DFT results

Task: estimate the r2SCAN+rVV10 result for CuZr₅Te₄ [P6̄m2] (partner: MgO(001), face: (0 0 1)).
Answer: work of adhesion to MgO(001) by r2SCAN+rVV10 1.34 J/m²